Calculated properties

r2SCAN predicts that a Ga atom (bonded to 5 O; 3.77 Å from the defect) at interstitial H (charge -1; as a hydroxyl; nearest metals Zn at 2.5 Å, Zn at 2.5 Å, In at 2.6 Å, Ga at 2.7 Å and Ga at 2.9 Å) in reduced-density amorphous InGaZnO₄ (ρ = 5.53 g cm⁻³) (remark: such values missed their lab check; a learned potential made the glass; metals trap two of the electrons, and in HSE06 such forms are almost never as stable as charge +1) has a quadrupole interaction constant C_Q of the ⁷¹Ga nucleus of 20.3 MHz and a quadrupole asymmetry parameter η of 0.89.